r2SCAN+rVV10 run on α-germanium(II) sulfide, [001] axis strained uniaxially by +1.6% (remark: without LO-TO splitting) finished: highest phonon wavenumber at q = 0 (without LO–TO splitting) = 340 cm^-1
PET-OMAD-S (machine-learned potential) run on Cd2Al (P-62m) (remark: without LO-TO splitting) finished: highest phonon wavenumber at q = 0 (without LO–TO splitting) = 210 cm^-1